bare TiN(100), C atom (bonded to 2 H and 2 C) of intact adsorbed Si(nPr)(OMe)3, coverage 0.56 per nm² / r2SCAN ΔSCF on r2SCAN+rVV10 geometries (remark: not checked against measurements) / initial-state part of the C 1s shift (relative to C bonded to 2 H and 2 C in gaseous Si(nPr)(OMe)3, after adding the adsorbate-free surface's work function) 0.30 eV